First-principles data

r2SCAN+U predicts that CuCa2O2Cl2 (space group I4/mmm, tetragonal) has an E_f of -2.37 eV atom⁻¹.